DFT results

r²SCAN gives TiMoS2 (P-6m2) a ρ(300 K) of 38 μΩ cm.